Computed values

Q: What does PBEsol ΔSCF on r2SCAN+rVV10 geometries give for a surface Ru atom (bonded to 6 Al and 4 Ru, and to S of the adsorbate; 0.1 Å above the adsorbate-free surface's top heavy atom; one of 2 alike) beside adsorbed atomic S on clean RuAl(110) surface (1.00 nm⁻² coverage) (remark: its lab check passed, but had no case like this)?
A: The Ru 3d5/2 relative binding energy (substrate line set to zero) is 0.29 eV.